First-principles data

CaRu₂Si₂ (I4/mmm, #139) | DFT (r2SCAN) | nearest neighbours (Ru–Si): 2.36 Å | nearest neighbours (Ca–Ru): 3.19 Å
La₂MgO₁₂Ru₂Sr₄ (P4/nmm, #129) | DFT (r2SCAN) | nearest neighbours (Mg–O): 1.94 Å | nearest neighbours (Ru–O): 1.94 Å | nearest neighbours (La–O): 2.33 Å | nearest neighbours (Sr–O): 2.34 Å